Calculated properties

According to diffusion Monte Carlo on cohesion (with LDA's fixed nodes, against r2SCAN), tetragonal Be7P2Se4 (P-4m2) has a correction by diffusion Monte Carlo to the cohesive energy of -0.20 eV per atom.
At the rev-vdW-DF2 level, KCu2Se2 (I4/mmm) shows an energy of formation of -0.54 eV/atom.
At the DFT (PBE) level, hexagonal ScZr (P-6m2) shows a net moment of 0.00 μB/atom.
According to HSE06 hybrid DFT, monoclinic K2NiBr6 (C2/m) has a theoretical least direct gap of 2.80 eV.
At the HSE06 hybrid DFT level, palmierite-type potassium strontium sulfate shows a theoretical least direct gap of 8.05 eV.
At the r2SCAN+rVV10 level, tetragonal HgBe4S5 (I-4) shows a volume of 16.1 Å³/atom.
At the r2SCAN+U level, LiNiFeV2O8 (P-1) shows an energy of formation of -2.08 eV/atom.
At the r2SCAN meta-GGA level, orthorhombic TaSbO4F2 (I212121) shows an energy of formation of -2.46 eV/atom.